First-principles data

Bi2Sb2Se3S3 (Pm) | PBE+D3(BJ) | average distance between S and its 3 nearest neighbours: 2.784 angstrom